Simulation summary

HSE06@PBE predicts that LiF has a calculated largest gap near EF of 11.46 eV and a calculated ε(lowest unoccupied) − ε(highest occupied) of 11.46 eV. Experiment gives it a band gap of 13.7 eV (single crystal, direct).
r²SCAN+D3(BJ)-ATM gives a 2D form of ReMoS4 (space group C2/m, no. 12) (1L) (remark: doubtful: it includes the strain energy of another functional's geometry) a formation energy of -0.7 eV atom⁻¹.
rigid-ion Morse (force field) predicts that MgZnGe4O10 (space group Amm2) has a polycrystalline transverse sound velocity of 4.107 km/s and a Debye temperature derived from elastic moduli of 619.5 K.
r2SCAN meta-GGA predicts that the ordered GaAs0.5P0.5 (010) surface (space group Cm, no. 8) (slab thickness = 5.9 Å) has an electron affinity χ of 4.5 eV.
DFT (PBE) predicts that the polar orthorhombic ZrO2 (100) surface (slab thickness = 8.0 Å) has an electron affinity χ of 3.4 eV. Experiment gives ZrO2 (phase not stated) an electron affinity of 2.07 eV.
DFT (PBE) gives C1b MnNiSb a magnetic moment of 1.3 μB per atom. Measurements on MnNiSb (F-43m) find a saturation moment per atom of 1.28 μB (C1b).
DFT-LDA gives the (010) surface of Pb4SnS5 (space group Immm) (11.6 Å film) an E_vac − E_VBM of 4.4 eV.
DFT (PBE) gives the AlN (110) surface (space group F-43m, no. 216) (slab thickness = 6.2 Å) an electron affinity χ of 3.3 eV. Measurements on AlN (phase not stated) find an electron affinity of 1.9 eV (clean surface, approximate).